- GaN, Si–vacancy complex (Si_{Ga}–Vac_{Ga}), charge -1, spin 1/2, about C1 symmetry, nucleus: N with 4 Ga at 1.94 to 1.96 Å, 2.97 Å from the atom with the most spin: DD-PBE0 on HSE06 geometries isotropic ¹⁴N hfcc 4.37 MHz, ¹⁴N anisotropic hyperfine constant b (A∥ = a + 2b) 2.09 MHz, ¹⁴N nuclear quadrupole coupling constant -0.05 MHz, Voronoi spin population of the atom 0.036 electrons
- β-Si3N4, C–C complex (C_{N}–C_{N}), charge -1, spin 1/2, on the N site with 3 Si at a mean 1.73 Å and the N site with 3 Si at a mean 1.73 Å, about C3h symmetry, nucleus: N with 3 Si at 1.74 Å, 3.0 Å from the atom with the most spin, mean of 2 alike: DD-PBE0 on HSE06 geometries (remark: this charge is never the stable one) isotropic ¹⁴N hfcc 3.38 MHz, ¹⁴N anisotropic hyperfine constant b (A∥ = a + 2b) 1.39 MHz, ¹⁴N nuclear quadrupole coupling constant -2.30 MHz, Voronoi spin population of the atom 0.027 electrons
- Si2N2O [Cmc21], vacancy of N, charge -2, spin 1/2, about C1 symmetry, nucleus: N with 3 Si at 1.68 to 1.88 Å, 1.88 Å from the atom with the most spin: DD-PBE0 on HSE06 geometries isotropic ¹⁴N hfcc 39.7 MHz, ¹⁴N anisotropic hyperfine constant b (A∥ = a + 2b) 1.74 MHz, ¹⁴N nuclear quadrupole coupling constant -1.95 MHz, Voronoi spin population of the atom 0.050 electrons
- h-BN [P63/mmc], interstitial H next to interstitial H, at the measured lattice, charge -1, spin 1/2, about C2h symmetry, nucleus: N with 3 B at 1.43 to 1.49 Å, 2.25 Å from the atom with the most spin, mean of 4 alike: HSE06 hybrid DFT (remark: this charge is never the stable one) isotropic ¹⁴N hfcc 6.22 MHz, ¹⁴N anisotropic hyperfine constant b (A∥ = a + 2b) 2.07 MHz, ¹⁴N nuclear quadrupole coupling constant -0.35 MHz, electric field gradient asymmetry parameter 0.37, Voronoi spin population of the atom 0.036 electrons, s contribution to the site's PAW-sphere spin magnetisation 0.002 electrons
- AlN, Al-on-N antisite (Al_{N}), charge -1, spin 1/2, about Cs symmetry, nucleus: N with 4 Al at 1.85 to 1.93 Å, 3.33 Å from the atom with the most spin, mean of 2 alike: r2SCAN on HSE06 geometries (remark: in a test radical the isotropic part was over 25% off the all-electron value) isotropic ¹⁴N hfcc 3.35 MHz, ¹⁴N anisotropic hyperfine constant b (A∥ = a + 2b) 0.88 MHz